Calculated properties

gas-phase dissociative electron attachment e⁻ + MoCp(allyl) → Mo(allyl) + Cp⁻ by ωB97M-V//ωB97X-D3(BJ) (remark: not checked against measurements; a ground state's spin is unsure) => thermochemical threshold energy at 0 K 2.58 eV